DFT results

tetragonal Hf1 Ni1 Si2 (P4/nmm, tetragonal), Au$_{\mathrm{Ni}}$ center, 1 in 8 by PBEsol => density of states within about 0.4 eV of the Fermi energy 0.589 states/eV per atom
hexagonal Ga3 Mg3 Ru2 (P$\bar{6}$2m, hexagonal) by WC => density of states within about 0.4 eV of the Fermi energy 0.484 states/eV per atom
orthorhombic Cu1 Mg1 Sb1 (Cmc2$_1$, orthorhombic) by r2SCAN => density of states within about 0.4 eV of the Fermi energy 0.115 states/eV per atom
orthorhombic C1 Mn2 Si1 Zr1 (Cmcm, orthorhombic), N$_{\mathrm{C}}$ center, 1 in 6 by HSE06 => density of states within about 0.4 eV of the Fermi energy 0.379 states/eV per atom, near-E$_F$ spin polarization 17.30 %, net spin magnetisation per cell 27.42 Bohr magnetons, largest local magnetic moment (spin contribution) 2.530 Bohr magnetons